First-principles data

| formula | space group | system | method | remark | result |
|---|---|---|---|---|---|
| V3W2Al | P4/mmm | neutral W-on-Al antisite, 24-atom cell, from the pure elements | HSE06 | doubtful: it includes the strain energy of another functional's geometry | formation energy 0.62 eV |
| Fe5Ge3RuTi3 | Imm2, #44 | - | HSE06 | - | ΔHf -0.22 eV atom⁻¹ |
| F6FeMgSn | C2, #5 | - | HSE06 | - | computed E_LUMO − E_HOMO 3.721 eV; maximum spin magnetic moment on a single atom 3.555 Bohr magnetons |
| La2SnSe5 | Pbam | (100) surface, 4.0 Å film | HSE06 | - | computed direct gap Eg,dir 1.664 eV |
| Te3Ti2 | C2/m, #12 | - | HISS | doubtful | computed direct gap Eg,dir 0.275 eV |
| Zr8Au | I4/mmm | (101) surface, 11.6 Å film | PET-MAD-S 1.6 (machine-learned potential) | - | surface energy per unit area 1.77 J m⁻² |
| BiSbTe3 | Pmn21, #31 | 2D sheet, number of layers: 1 | vdW-DF-cx | - | valence band maximum below the vacuum level 5.10 eV |
| Ga2Al3N2P3 | P1 | neutral P vacancy (site 1 of 3), 30-atom cell | HSE06 | - | computed maximum bandgap in the neighbourhood of the Fermi energy 0.313 eV; computed E_LUMO − E_HOMO 0.313 eV; net spin magnetic moment per cell 1 Bohr magnetons; maximum spin magnetic moment on a single atom 0.126 Bohr magnetons |